clean Mo(110) surface, surface Mo atom (bonded to 10 Mo, and to C and O of the adsorbate; 0.1 Å above the adsorbate-free surface's top heavy atom) beside reacted CO2 (split into O (on Mo) and CO (on Mo)), surface coverage 0.89 nm⁻²
functional: r²SCAN+rVV10
remark: other products may be lower
minimum bond distance r_min(Mo–Mo): 2.62 angstrom
length of the longest molybdenum–molybdenum bond: 3.18 angstrom
Mo–C bond length to the adsorbate: 2.22 angstrom
Mo–O bond length to the adsorbate: 2.26 angstrom